Task: estimate the B2GP-PLYP-D3(BJ)//ωB97X-D3(BJ) result for the gas-phase ion-pair formation e⁻ + PtMe3(OH) → PtMe2(OH)⁻ + CH3⁺ + e⁻ (remark: not checked against measurements).
Answer: thermodynamic threshold (T = 0 K) 9.65 eV

Q: What does PBE0-D3(BJ)//ωB97X-D3(BJ) give for the appearance of Br⁺ from gaseous NHBr under electron impact (co-products: NH + 2 e⁻) (remark: not checked against measurements)?
A: The thermodynamic threshold (T = 0 K) is 13.99 eV.

Q: What does B2GP-PLYP-D3(BJ)//ωB97X-D3(BJ) give for gas-phase negative ion formation via e⁻ + RuClBr3 → RuClBr2⁻ + Br (remark: not checked against measurements)?
A: The thermodynamic threshold (T = 0 K) is -1.30 eV.

Task: estimate the CCSD(T)//ωB97X-D3(BJ) result for the electron-induced ion-pair dissociation of gaseous AlH2(AsH3) into AsH3⁺ and AlH2⁻ (remark: not checked against measurements).
Answer: thermodynamic threshold (T = 0 K) 9.00 eV

Q: What does ωB97M-V//ωB97X-D3(BJ) give for H⁻ production by DEA to gas-phase HSO2 with SO2 as the neutral fragment (remark: not checked against measurements)?
A: The thermodynamic threshold (T = 0 K) is -0.05 eV.

Q: What does r2SCAN-D4//ωB97X-D3(BJ) give for the gas-phase ion-pair formation e⁻ + Hhfac → CF3C(O)CHC(CF2)OH⁺ + F⁻ + e⁻ (parent molecule: hexafluoroacetylacetone (enol)) (remark: not checked against measurements)?
A: The thermodynamic threshold (T = 0 K) is 9.95 eV.

Task: estimate the ωB97M-V//ωB97X-D3(BJ) result for the gas-phase dissociative ionization e⁻ + AlH2(OtBu) → AlH2⁺ + OtBu + 2 e⁻ (remark: not checked against measurements).
Answer: thermodynamic threshold (T = 0 K) 12.02 eV

Q: What does PBE0-D3(BJ)//ωB97X-D3(BJ) give for the process e⁻ + C6F12O → (CF3)2CFCO + C2F5⁻ (dissociative attachment, gas phase) (parent molecule: perfluoro(2-methyl-3-pentanone)) (remark: not checked against measurements)?
A: The thermodynamic threshold (T = 0 K) is 1.46 eV.

Task: estimate the PBE0-D3(BJ)//ωB97X-D3(BJ) result for the gas-phase dissociative ionization e⁻ + PdH(acac) → PdH + acac⁺ (rearranged) + 2 e⁻ (acac: acetylacetonato) (remark: not checked against measurements).
Answer: thermodynamic threshold (T = 0 K) 10.84 eV

Q: What does ωB97M-V//ωB97X-D3(BJ) give for the gas-phase dissociative electron attachment e⁻ + Si(OEt)2 → Si(OEt)⁻ + OEt (remark: not checked against measurements; a structure keeps a stray imaginary mode)?
A: The thermodynamic threshold (T = 0 K) is 4.42 eV.

Task: estimate the PBE0-D3(BJ)//ωB97X-D3(BJ) result for the gas-phase dissociative ionization e⁻ + Co(SiH3)(CO)2 → Co(SiH3)(CO) + CO⁺ + 2 e⁻ (remark: not checked against measurements; a ground state's spin is unsure).
Answer: thermodynamic threshold (T = 0 K) 14.98 eV

Task: estimate the PBE0-D3(BJ)//ωB97X-D3(BJ) result for the gas-phase dissociative ionization e⁻ + GeMe3(SiCl3) → GeMe2(SiCl3) + CH3⁺ + 2 e⁻ (remark: not checked against measurements).
Answer: thermodynamic threshold (T = 0 K) 13.24 eV

Q: What does r2SCAN-D4//ωB97X-D3(BJ) give for the gas-phase dissociative electron attachment e⁻ + AsH2(OMe) → AsH(OMe)⁻ + H (remark: not checked against measurements)?
A: The thermodynamic threshold (T = 0 K) is 1.93 eV.

Q: What does r2SCAN-D4//ωB97X-D3(BJ) give for the gas-phase ion-pair formation e⁻ + Hacnac → CH3NHC(CH2)CHC(O)CH3⁺ (rearranged) + H⁻ + e⁻ (parent molecule: 4-methylamino-3-penten-2-one) (remark: not checked against measurements)?
A: The thermodynamic threshold (T = 0 K) is 10.15 eV.

Q: What does B2GP-PLYP-D3(BJ)//ωB97X-D3(BJ) give for the gas-phase dissociative ionization e⁻ + Ru(allyl)Br → Ru(allyl) + Br⁺ + 2 e⁻ (remark: not checked against measurements)?
A: The thermodynamic threshold (T = 0 K) is 15.25 eV.

Task: estimate the CCSD(T)//ωB97X-D3(BJ) result for the gas-phase ion-pair formation e⁻ + RuO(OH) → Ru(OH)⁺ + O⁻ + e⁻ (remark: not checked against measurements; some of this molecule's thresholds have a large triples correction; a ground state's spin is unsure).
Answer: thermodynamic threshold (T = 0 K) 11.75 eV